Simulation summary

Crystal; Space group; Theory; Result
rhombohedral K3CeNp3S8; #166; r2SCAN+rVV10; calculated E_gap with SO coupling 0.00 eV
orthorhombic La2PtGa3; #69; r2SCAN; "real dielectric function ε_1(633 nm) -0.68; imaginary part of the relative permittivity at 633 nm 11"
triclinic C14H26MnO20S2; #2; r2SCAN+U+rVV10; "electron effective mass at 13° from the b axis 2.5 m0; m_e* (13° from a*) 3.5 m0"
ScMo5; C2/m; r2SCAN; "real dielectric function ε_1(633 nm) -2.0; imaginary part of the relative permittivity at 633 nm 34"
Y2RhPd; Fm-3m; r2SCAN; "Y 4d orbital occupancy per atom 2.0; normalized first moment of the occupied Y 4d projected density of states about E_F -2.53 eV; Rh 4d orbital occupancy per atom 8.4; normalized first moment of the occupied Rh 4d projected density of states about E_F -2.38 eV; Pd 4d orbital occupancy per atom 9.3; normalized first moment of the occupied Pd 4d projected density of states about E_F -3.52 eV"
monoclinic Mg2AgZn2; #15; r2SCAN; "energy width ΔE of the hyperbolic window 0.00 eV; average interband ε₂ between 800 and 2500 nm 51"
BaAg5Ga7; Imm2; r2SCAN; V/N 19.2 Å^3/atom
tetragonal Hf5Ru4Au; #123; r2SCAN; "Hf 5d orbital occupancy per atom 2.9; normalized first moment of the occupied Hf 5d projected density of states about E_F -3.00 eV; Ru 4d orbital occupancy per atom 7.4; normalized first moment of the occupied Ru 4d projected density of states about E_F -2.90 eV; Au 5d orbital occupancy per atom 9.5; normalized first moment of the occupied Au 5d projected density of states about E_F -5.43 eV"
monoclinic TaV3Ru6; #11; r2SCAN; ΔE_f -0.29 eV per atom
PuB2C; R-3m; r2SCAN; "6d-projected local density of states at the Fermi level per eV per plutonium atom 0.26; 5f-projected local density of states at the Fermi level per eV per plutonium atom 1.92; 2p-projected local density of states at the Fermi level per eV per boron atom 0.11; 2p-projected local density of states at the Fermi level per eV per carbon atom 0.078"
tetragonal Rb2TlNpO6; #139; r2SCAN; "neptunium electric field gradient (V_zz) -31.3 ×10²¹ V/m²; Np quadrupolar asymmetry parameter η_Q 0.00"
rhombohedral BaNi2Ga; #166; r2SCAN; "volume-normalized absorption cross section of a small nanosphere in water (400–700 nm) 22 μm²/μm³; volume-normalized absorption cross section of a small nanosphere in water (700–1350 nm) 7.2 μm²/μm³"
orthorhombic CaRhZn4; #51; r2SCAN; ΔE_f -0.33 eV per atom
EuSi6ON8; Imm2; r2SCAN; "energy above the convex hull 29 meV/atom; cohesive energy of the solid 5.96 eV per atom; volumetric mass density 3.91 g cm⁻³"
trigonal BaScOsO6; #149; r2SCAN; V/N 15.5 Å^3/atom
Hg2PaCl5; I4/mmm; r2SCAN+rVV10; "plasma energy ħω_p 2.47 eV; √⟨v_F²⟩ 2.50 ×10⁵ m/s; ρ_0 × λ 79.3 ×10⁻¹⁶ Ω m²; smallest intraband plasma frequency 0.14 eV; largest intraband plasma frequency 4.28 eV; ρλ product along the best axis 27.8 ×10⁻¹⁶ Ω m²"